| crystal | system | functional | remark | result |
|---|---|---|---|---|
| (101)-oriented alpha-cristobalite SiO2 with 4.9 surface NH2 sites per nm² | band of the Si-N stretch of NH bonded to Hf and Si (mixed with the motion of the slab's own bonds; bend of NH bonded to Hf and Si; one mode per cell) at the reacting site after the step N-H* + Hf(NEtMe)4 → N-Hf(NEtMe)3* + HNEtMe, 1.6 nm² cell | r2SCAN+rVV10 | one of several forms of this termination; the product may have lower forms | d_avg of the bonds involved in the stretching mode 1.690 Å; bond-parallel Cartesian force constant k_∥ between the two bonded atoms 22.1 eV/Å²; proportion of the band due to the named motion 39 % |
| Si(110), with one H on each top Si atom | band of the symmetric Si-C stretch of CH3 bonded to Si (one mode per cell) at the reacting site after the step Si-H* + SiMe3(NMe2) → Si-SiMe3* + HNMe2, 1.3 nm² cell | rev-vdW-DF2 | the product may have lower forms | d_avg of the bonds involved in the stretching mode 1.887 Å |
| Ge(100)-2×1 saturated with one OH and one H per dimer (OH groups aligned on one side of the row) | band of the Mo-Cl stretch of Cl bonded to Mo (mixed with the skeletal bend at Mo bonded to Cl and three O; one mode per cell) at the reacting site after the step O-H* + MoO2Cl2 → O-MoO2Cl* + HCl, 1.3 nm² cell | rev-vdW-DF2 | the product may have lower forms | d_avg of the bonds involved in the stretching mode 2.312 Å |
| β-Si3N4(0001) with 6.0 NH2 and 6.0 NH per nm² | band of the N-H stretch of weakly hydrogen-bonded NH bonded to two Si (2 modes per cell) at the reacting site before the step Mo(CO)6 → Mo(CO)5* + CO, 1.5 nm² cell | GGA-PBEsol | - | d_avg of the bonds involved in the stretching mode 1.040 Å |
| hydroxylated (-111) surface of monoclinic HfO2 with 2.3 terminal OH/nm² and 2.3 bridging OH/nm² | band of the Hf-O stretch of OH bonded to Hf (mixed with the torsion of OH bonded to Hf; one mode per cell) at the reacting site before the step O-H* + SiMe3(NMe2) → O-SiMe3* + HNMe2, 1.3 nm² cell | GGA-PBEsol | - | d_avg of the bonds involved in the stretching mode 2.049 Å |